First-principles data

At the r²SCAN level, the Ta vacancy diffusing along the (11-21) twin boundary of WC-prototype TaN (remark: not checked against measurements) shows a segregation energy from the same defect in bulk TaN (negative if bound) of -1.05 eV.